Computed values

When an Au$_3$Mn(0001) slab in P6$_3$/mmc (4.7 Å film) is calculated with hybrid DFT (HSE06) (remark: not the ground state), the magnetization M is 1.20 μB/atom.
When a Mn$_2$O$_8$SnSr$_2$(110) slab in C2/m (10.4 Å film) is calculated with r²SCAN+rVV10, the magnetization M is 0.46 μB/atom.
When a (11-20) film of BaMoF6 (about 11 Å thick (on the ordered crystal's own axes), with Br for the outermost F) is calculated with hybrid DFT (HSE06), the magnetization M is 0.25 μB/atom.
When Cd$_2$Cu$_9$Pr in P4/mbm is calculated with hybrid DFT (HSE06), the magnetization M is 0.18 μB/atom.
When FePdRh in P4/nmm is calculated with TM, the magnetization M is 1.09 μB/atom.
We ran DFT-PBEsol on a slab model of the (010) surface of AlTi$_2$ (about 9 Å thick, with Ga for the outermost Al) and found that its magnetization M is 0.11 μB/atom.
When MnNi$_3$ in I4/mmm is calculated with GAM, the magnetization M is 1.35 μB/atom. Measurements on MnNi3 (Pm-3m) find a saturation moment per atom of 1.015 μB (ordered, annealed 3 weeks at 470 C, extrapolated to infinite field and 0 K, specific magnetization).
We ran DFT-PBEsol on UOS in P4/nmm and found that its magnetization M is 0.64 μB/atom.
When a Cu$_2$IrNi(110) slab in P4mm (3.7 Å film) is calculated with r²SCAN+rVV10, the magnetization M is 0.49 μB/atom.
When Fe2Co2PtNi in P-3m1 is calculated with WC, the magnetization M is 1.61 μB/atom.
When Co$_2$GeRuSi$_2$ in P4mm is calculated with TASK, the magnetization M is 0.30 μB/atom.
We ran DFT-PBEsol on a slab model of the (100) surface of Pd$_2$SnTi (about 8 Å thick ({110} on the underlying tetragonal axes), with Rh for the outermost Pd) and found that its magnetization M is 0.12 μB/atom.
When BaCaFeO$_6$Sr in I$\bar{4}$ is calculated with vdW-DF, the magnetization M is 0.40 μB/atom.
When a CoW(11$\bar{2}$0) slab in R$\bar{3}$m (4.0 Å film) is calculated with hybrid DFT (HSE06), the magnetization M is 0.88 μB/atom.
When an In$_4$IrSc$_5$(110) slab in P4/mmm (6.7 Å film) is calculated with DFT-PBEsol (remark: doubtful: a missing or small moment may come from starting with too little spin, or none), the magnetization M is 0.00 μB/atom.
We ran DFT-PBEsol on a slab model of the (11$\bar{2}$0) surface of Cl$_6$CsRe (about 14 Å thick (on the ordered crystal's own axes), with Br for the outermost Cl) and found that its magnetization M is 0.25 μB/atom.
When MnPd2Al4 in C2/m is calculated with TM, the magnetization M is 0.39 μB/atom.
When a FeNi$_3$P$_2$(001) slab in C2/c (10.3 Å film) is calculated with DFT (r2SCAN) (remark: doubtful), the magnetization M is 0.08 μB/atom.
We ran DFT-PBEsol on a (100) film of WPt2Ni (about 10 Å thick ({110} on the underlying tetragonal axes), with Co for the outermost Ni) and found that its magnetization M is 0.11 μB/atom.
When a ferric arsenate(100) slab in Pmn2$_1$ (11.6 Å film) is calculated with TASK (remark: not the ground state), the magnetization M is 0.83 μB/atom.
When a Co$_2$Ga$_8$Mn(110) slab in Cmmm (19.2 Å film) is calculated with DFT-PBEsol, the magnetization M is 0.16 μB/atom.
We ran r²SCAN+D3(BJ)+SOC on a sheet of CdI2-type VBr2 in P-3m1 (1 layer) (remark: not the ground state) and found that its magnetization M is 1.00 μB/atom.
When the (100) surface of MnRh2Sb in I4/mmm (6.1 Å film) is calculated with DFT (r2SCAN), the magnetization M is 1.09 μB/atom.
When Cs$_4$O$_4$Rh in C2/m is calculated with SCAN, the magnetization M is 0.33 μB/atom.
We ran DFT-PBEsol on CoCr2Se4 in C2/m and found that its magnetization M is 0.99 μB/atom.
When a Cu$_3$FeZr$_4$(110) slab in P4/mmm (9.0 Å film) is calculated with DFT-PBEsol, the magnetization M is 0.02 μB/atom.
We ran DFT (r2SCAN) on the (11-20) surface of RuTlF6 in R-3m (3.9 Å film) and found that its magnetization M is 0.38 μB/atom.
When Fe$_2$NiSe$_4$ in C2/m is calculated with hybrid DFT (HSE06) (remark: doubtful), the magnetization M is 0.70 μB/atom.
We ran r²SCAN+rVV10 on CoInNiSb in Pmma and found that its magnetization M is 0.28 μB/atom.
We ran HSE03 on a slab model of the (010) surface of FePd$_5$ (about 11 Å thick, with Ni for the outermost Pd) (remark: doubtful: the result may owe much to the strain of another method's geometry) and found that its magnetization M is 1.12 μB/atom.
When a Ni$_6$Pd(11$\bar{2}$0) slab in R$\bar{3}$m (3.8 Å film) is calculated with DFT-PBEsol, the magnetization M is 0.70 μB/atom.
When an As$_2$Co$_2$Nd(101) slab in I4/mmm (7.4 Å film) is calculated with DFT-PBEsol, the magnetization M is 0.72 μB/atom.